When CsKSiF6 (F-43m) (+0.75% uniaxial strain along [110]) is calculated with PET-OMAD-S (machine-learned potential), the energy difference ΔE with respect to the unstrained lattice is 0.040 meV per atom and the axial stress under uniaxial loading (tensile positive) is 0.102 GPa.